Simulation summary

| compound | symmetry | case | experiment | functional | remark | result |
|---|---|---|---|---|---|---|
| MnAl (manganese aluminum) | Pm3̄m, cubic | -0.75% uniaxial strain parallel to [111] | unstrained MnAl (τ, P4/mmm): ordered moment = 1.94 μB (for Mn) | HSE06 | - | density of states within about 0.2 eV of the Fermi level 0.316 states/eV per atom; spin polarisation near the Fermi level -34.30 %; largest spin moment on one atom 3.452 μB |
| LiI (lithium iodide) | P6₃/mmc, hexagonal | - | LiI (rock salt, Fm-3m): Debye temperature = 179.8 K (single crystal, 295 K, from elastic constants, from Hill average velocities, ultrasonic pulse) | HSE06+D3(BJ) | - | elastic Debye temperature 220.8 K |
| HfNbMnFe | F4̄3m, cubic | - | - | PET-OMat-S (machine-learned potential) | - | lowest optical phonon at the zone centre (negative if imaginary) 190.0 cm⁻¹ |
| Hf₂Fe₆B | Fm3̄m, cubic | - | - | vdW-DF2 | - | volume 13 Å³ per atom |
| ZrCuSiP | P4/nmm, tetragonal | - | - | HSE06 | doubtful: it includes the strain energy of another functional's geometry | energy of formation -0.8 eV per atom |
| cubic SrVO₃ | Pm3̄m, cubic | [110], [001] shear strain component = +4.5% | - | PBEsol | doubtful | energy relative to the unstrained cell 8.187 meV/atom; shear stress 5.321 GPa |
| ordered Pb₃Cd₂Se₂Te₀.₅S₂.₅ | Pm, monoclinic | -3% uniaxial strain parallel to [100] | - | r2SCAN | - | volume 26 Å³ per atom |
| NiAuSn₄ | P4/mmm, tetragonal | - | - | SCAN | doubtful: it includes the strain energy of another functional's geometry | energy of formation -0.1 eV per atom |